Calculated properties

Task: estimate the CCSD(T)//ωB97X-D3(BJ) result for the gas-phase dissociative ionization e⁻ + Sn(NMe2)2 → Sn(NMe2) + NMe2⁺ (rearranged) + 2 e⁻ (remark: not checked against measurements).
Answer: thermochemical onset at 0 K 8.35 eV

Task: estimate the HSE06 result for a Si dangling bond (backed by two O and one Si) with added SH near the interface of SiO2 on Si(001) (model 2) (0.9 Å from interface 1 on the amorphous SiO₂ side) (remark: one site in one model; its depth differs with its charge).
Answer: net magnetic moment (spin only) in charge state 0 0.00 μ_B

Task: estimate the rev-vdW-DF2 result for SiH4 adsorbed on Mo(321) precovered with 3.6 N(CH3)2 per nm² (1.11 nm² cell) (remark: an adsorbed state may be short-lived; only a state on top of the layer, and a chemisorbed one may have been missed; it may split as it lands).
Answer: Si–H bond distance in the adsorbate 1.49 Å

Q: What does r2SCAN ΔSCF on r2SCAN+rVV10 geometries give for a surface W atom (bonded to 10 W, and to C and Al of the adsorbate; 0.1 Å above the adsorbate-free surface's top heavy atom) beside the adsorbed product of the step AlHMe2 → AlMe2* + H* on clean W(110) (surface concentration Γ = 0.88 nm⁻²) (remark: its lab check passed, but had no case like this; the product may have lower forms)?
A: The W 4f7/2 binding energy (referenced to the Fermi level, calibrated to one measured line) is 31.26 eV, the W 4f7/2 BE shift from the substrate signal is -0.13 eV, the W 4f7/2 BE shift from the substrate line (initial-state part only) is 0.06 eV and the final-state term of ΔE_B(W 4f7/2) relative to the substrate peak is -0.19 eV.

Q: What does PBE0-D3(BJ)/SMD//B3LYP-D4 give for the wet-etch reaction in which aqueous HF₂⁻ breaks the Ge-Ge bond of germanium modeled as a GeH₂(GeH₃)-GeH₃ cluster (microsolvated by 6 additional H2O, c(etchant) = 1 mol/L, direct path without an adduct) (remark: this method missed its lab check)?
A: The free energy of the pre-reaction complex with respect to the isolated reactants at 25 °C is 26.3 kJ/mol, the ΔG of the intermediate vs. separated reactants (bond broken, new group bound to the center, 25 °C) is 147.9 kJ/mol, the Gibbs energy ΔG of transition state 2 (transfer of hydrogen) relative to the infinitely separated reactants at 25 °C is 152.2 kJ/mol and the Gibbs energy ΔG of the post-reactive complex relative to the reactants at infinite separation (25 °C) is 53.2 kJ/mol.

Q: What does r2SCAN+rVV10 on rev-vdW-DF2 geometries give for an ordered monolayer of the phosphonic acid C12H27O3P (R-PO(OH)2 → RPO3H* + ½ H2, R = dodecyl) on bare Pd(111) (4.36 molecules per nm², 2 per cell) (remark: this kind of calculation missed its lab check; r2SCAN+rVV10's magnetism here may be an artefact; such changes were mostly too negative; without spin, though the layer may be magnetic)?
A: The ΔWF upon coating is -1.49 eV.

Q: What does r2SCAN give for C interstitial at the 90° Shockley partial dislocation in Ge [Fd3̄m] (Burgers vector 1/6⟨112⟩, line along ⟨110⟩, glide plane (111), core structure: glide set, with the double-period reconstruction, one defect per 16.1 Å of line) (remark: this method missed its lab check in Si; the core shifts or is rebuilt, so it depends on the defects' spacing)?
A: The defect–dislocation binding energy at E_F = E_V + 0.02 eV, positive for attraction is 1.90 eV and the defect–dislocation binding energy at E_F = E_V + 0.24 eV, positive for attraction is 2.05 eV.

Task: estimate the B3LYP-D4/C-PCM result for the second transition state in the aqueous cleavage of the Si-Si bond of SiF3-SiH3 (a cluster model of silicon) by OH⁻ with N(CH3)4⁺ (3 further explicit waters, etchant at 1 mol/L, its parts already together, associative path; at this point: Si-Si breaks).
Answer: interatomic distance r(Si-Si) for the bond to the departing group 3.326 Å and absolute value of the imaginary frequency 116 cm^-1

Q: What does r2SCAN molecular dynamics give for one impact of a neutral 25 eV Ar atom on initially bare TiN(100), after adding 8.4 Cl per nm² (0° off-normal, 0 K slab, initial line of flight 1.36 Å from Cl (2.2 Å above z = 0) and 1.01 Å from N (0.3 Å below), depth z positive into the slab from the outermost host atom) (remark: one trajectory, not a mean)?
A: The projectile depth in the 1.2 fs snapshot is -5.57 Å, the projectile depth in the 7.1 fs snapshot is -4.92 Å, the projectile depth in the 13 fs snapshot is -4.27 Å, the projectile depth in the 19.2 fs snapshot is -3.63 Å, the projectile depth in the 25.9 fs snapshot is -2.99 Å and the projectile depth in the 33.3 fs snapshot is -2.39 Å.

Task: estimate the r2SCAN result for interstitial C at the coincidence interface of Al-terminated θ-CuAl2(001) with N-terminated WC-type TaN(0001) (most stable interstitial site, one solute atom per 1.08 nm², matched at 3:15 surface cells, rotated by 15°, TaN strained by 0.1% and -3.7%) (remark: not checked against measurements; an idealized interface, with no sites tried inside the TaN).
Answer: segregation energy, E_seg, with the solute at an interstitial site in bulk CuAl₂ as reference (negative for attraction) -0.53 eV

Q: What does r2SCAN+rVV10 + harmonic transition-state theory on rescaled rev-vdW-DF2 geometries and vibrations give for sulfur diffusion toward the stepped Ru(101̄5) surface from below (1.0 at./nm² of S, subsurface-to-surface migration between the most stable sites, starting depth up to 2.15 Å) (remark: not checked against measurements; a host atom moved far off its site; metastable, as a structure with a displaced host atom lies lower; the saddle leads to a state with a displaced host atom)?
A: The decadic logarithm of the 200 °C rate coefficient in s⁻¹ is 5.1, the decadic logarithm of the 300 °C rate coefficient in s⁻¹ is 6.5 and the decadic logarithm of the 400 °C rate coefficient in s⁻¹ is 7.4.

Task: estimate the LDA on PBEsol geometries result for randomly distributed substitutional B on Si sites in CoSi [P2₁3] (defect concentration 12% on the Si sublattice, 6.2 per 100 sites overall, FM starting configuration).
Answer: Fermi-level DOS per atom 0.61 states/(eV atom)